{"compound": "tetragonal Cu1 Hf1 Ni1 Si2(101)", "space_group": "#119", "system": "terminated by a half-occupied layer of Hf, with Ni beneath", "method": "r2SCAN meta-GGA", "workfunction [eV]": 4.00}
{"compound": "KCuS", "space_group": "Pnma", "system": "Zn on Cu's site", "method": "r2SCAN+rVV10 with HSE06 band edges", "charge-state transition level (+/0) referenced to the VBM [eV]": 1.95, "charge-state transition level (+/0) under the CBM [eV]": 1.00, "charge-state transition level (0/-) referenced to the VBM [eV]": 2.47, "charge-state transition level (0/-) under the CBM [eV]": 0.47}